1. CaAg5 (#216), V_Ca^0 defect, 24-atom cell: vdW-DF2 (remark: doubtful) density of states N(E) averaged over approximately EF ± 0.4 eV 0.331 states/eV per atom
2. ordered Hf1.5Zr1.5CN2 (#156): vdW-DF3-opt1 density of states N(E) averaged over approximately EF ± 0.4 eV 0.269 states/eV per atom
3. TaV2Rh3Ni6 (#12): r2SCAN density of states N(E) averaged over approximately EF ± 0.4 eV 0.843 states/eV per atom, Hill shear modulus 121.1 GPa, E_Hill 313.0 GPa, energy of mixing ΔE_mix (reference states: VRhNi2 and TaRhNi2, both in space group P4/mmm) 9.624 meV/atom, ν_VRH 0.292, longitudinal wave speed cL in a polycrystal 6.198 km s⁻¹
4. barium metaniobate (#55): HSE06 lattice parameter a 6.103 Å, length of lattice vector b 10.51 Å, c-axis lattice parameter 3.877 Å